DFT results

| Compound | Symmetry | Theory | Result |
|---|---|---|---|
| IrFe₂Si | F4̄3m, no. 216 | DFT (r2SCAN) | density of states at the Fermi energy 0.41 per eV per atom |
| Sn₂Sc₆O | P3̄m1, no. 164 | DFT (r2SCAN) | n(O 2p) per atom summed over filled states 5.0; centroid of the occupied O 2p PDOS (EF = 0) -6.77 eV |
| K₃GdGe₃O₁₀H₂ | Pnma, no. 62 | DFT (r2SCAN) | E_hull 0.0 meV per atom; atomization energy per atom 4.78 eV/atom; D_calc 3.81 g cm⁻³ |
| ordered TaW₀.₂Mo₀.₈ | P4/mmm, no. 123 | DFT (r2SCAN) | R(450 nm) 49 %; R(550 nm) 49 %; R(633 nm) 54 %; R(650 nm) 55 % |